Q: What does r²SCAN give for a (110) slab of Zn$_2$SnO$_4$ (Cmmm) (14.4 Å film)?
A: The surface energy is 0.6 J/m².

Q: What does HSE give for neutral interstitial oxygen (O$_{\mathrm{i}}$) in InAl$_2$AsSb$_2$ (P1) (48-atom cell)?
A: The theoretical widest gap near the Fermi level is 0.890 eV.

Task: estimate the GGA-PBEsol result for the (100) surface of CaPt2GaSn (P4/nmm) (8.5 Å film).
Answer: surface energy 1.0 J/m²

Task: estimate the r²SCAN+D4 result for a (11$\bar{2}$0) slab of CsBiSTe (R3m) (8.7 Å film).
Answer: ionization potential 4.2 eV